{"compound": "bond cleavage in CH3CH2OH* yielding CH2CH2OH* and H* on the (111) facet of Rh after preadsorption of 1.9 C5H4Et per nm²", "system": "1.57 nm² cell", "method": "optB88-vdW//rev-vdW-DF2", "remark": "the same calculation in rev-vdW-DF2 missed its lab check on clean surfaces' barriers", "forward barrier E_a,fwd, referenced to the adsorbed reactant [eV]": 0.85, "E_TS − E(separately adsorbed products) [eV]": 0.78}
{"compound": "rearranged form of amorphous Al2O3 with OH, then modified (OH replaced by F: 5.4 per nm²)", "system": "recoil ejection of AlF from the surface, kick along the outward normal to the group AlF as a whole, which has 2 Al-O and 2 Al-F bonds to the surface and whose Al lies 1.39 Å below the highest atom, 1.11 nm² cell at 0 K", "method": "PBEsol on r2SCAN geometries", "remark": "not checked against measurements; a learned potential made the glass", "frozen-fragment dissociation energy for loss of neutral AlF [eV]": 12.01}
{"compound": "Si30B8O72 model of borosilicate glass with four B for every 15 Si", "system": "one CO2 molecule, at one cell's bottleneck, in a ring of 8 Si, 2 B and 10 O atoms, centred 1.78 Å from the nearest atom of the undisturbed glass, closest contact C to O 2.39 Å, at the transition state", "method": "r2SCAN+rVV10", "remark": "the glass is a bond-switching model", "net AIM charge on the molecule [e]": -0.03, "largest bond distance within the molecule [Å]": 1.171, "max. atomic displ. (host atoms) [Å]": 0.81, "glass strain energy [eV]": 0.66}
{"compound": "rutile GeO2", "space_group": "P42/mnm", "system": "Cr on Ge's site, net spin 2 μB at charge 0 and 3 μB at charge -1", "method": "DD-r2SCAN", "remark": "such values missed their lab check", "E(q = 0, R_eq of q = -1) − E(q = 0, R_eq of q = 0) [eV]": 0.90, "Huang–Rhys factor in charge state 0, starting from the geometry of charge state -1": 11, "effective vibrational energy ħΩ of the charge 0 state along the 0/-1 configuration coordinate [meV]": 77, "E(q = -1, R_eq of q = 0) − E(q = -1, R_eq of q = -1) [eV]": 0.93, "Huang–Rhys factor in charge state -1, starting from the geometry of charge state 0": 11, "effective vibrational energy ħΩ of the charge -1 state along the 0/-1 configuration coordinate [meV]": 78}